First-principles data

We ran r2SCAN meta-GGA on a neutral Y vacancy in Y2Co17 [R-3m] and found that its change of the net moment by a vacancy is 2.04 μB.
We ran r2SCAN meta-GGA on a neutral N vacancy in Sr3Ge2N2 [P21/m] and found that its change of the net moment by a vacancy is 0.00 μB.
We ran r2SCAN meta-GGA on a neutral Mn vacancy in ScMnPt2 [P4/mmm] and found that its change of the net moment by a vacancy is 4.56 μB.
We ran r2SCAN meta-GGA on a neutral V(O) center in Sr₄CaO₅ [R-3m] and found that its change of the net moment by a vacancy is 0.00 μB.
When a neutral V(O) center in BiRu₂O₆ [P-31m] is calculated with r2SCAN meta-GGA, the change of the net moment by a vacancy is 0.00 μB.
When a neutral V(Se) center in Lu₂CdSe₄ [Fd-3m] is calculated with r2SCAN+rVV10, the change of the net moment by a vacancy is 0.00 μB.
When a neutral V(Cd) center in ilmenite cadmium metastannate [R-3] is calculated with r2SCAN meta-GGA, the change of the net moment by a vacancy is 0.00 μB.
We ran r2SCAN+rVV10 on a neutral Sn vacancy in Ag2SnTe3 [Imm2] and found that its change of the net moment by a vacancy is 0.00 μB.
We ran r2SCAN+rVV10 on a neutral V(S) center in MgHg₃S₄ [P-43m] and found that its change of the net moment by a vacancy is 0.00 μB.
We ran r2SCAN+rVV10 on a neutral Cl vacancy in vacancy-ordered double perovskite Rb2ZrCl6 [Fm-3m] and found that its change of the net moment by a vacancy is 0.99 μB.
We ran r2SCAN meta-GGA on a neutral V(Y) center in LaY₄Ag₅ [P4/mmm] and found that its change of the net moment by a vacancy is 0.00 μB.
When a neutral Ho vacancy in HoPt2Si2 [P4/nmm] is calculated with r2SCAN meta-GGA (remark: 4f moments left out), the change of the net moment by a vacancy is 0.00 μB.
When a neutral V(Tl) center in K₃TlPr₄Te₈ [R-3m] is calculated with r2SCAN+rVV10 (remark: 4f moments left out), the change of the net moment by a vacancy is 0.00 μB.
We ran r2SCAN meta-GGA on a neutral V(O) center in Sr₂PdO₃ [Immm] and found that its change of the net moment by a vacancy is 0.00 μB.
We ran r2SCAN meta-GGA on a neutral V(O) center in Zr₃GeO₈ [I-42m] and found that its change of the net moment by a vacancy is 0.00 μB.
When a neutral O vacancy in Ti3Sn2O10 [Cmm2] is calculated with r2SCAN meta-GGA, the change of the net moment by a vacancy is 0.00 μB.